Simulation summary

* tetragonal ordered Hf₃Zr₀.₅Ti₀.₅P (P4/mmm): SevenNet-l3i5 (machine-learned potential) frequency of the lowest Γ-point optical mode (negative values denote imaginary frequencies) -49.82 cm-1
* monoclinic InGa₆N₄Sb₃ (Cm): r²SCAN crystallographic density Dx 6.187 g/cm^3, average nearest-neighbor distance 2.131 angstrom, unit-cell edge length a 13.97 angstrom, cell parameter along the b axis 3.262 angstrom, c lattice constant 11.25 angstrom, interaxial angle β in the conventional cell 92.33 deg
* In3Se2 (R-3m): r²SCAN formation enthalpy -0.48 eV/atom
* orthorhombic PbSi₆C₃Ge₄ (Imm2): GFN1-xTB (tight binding) N(E) within ~0.4 eV of EF 0.220 states/eV per atom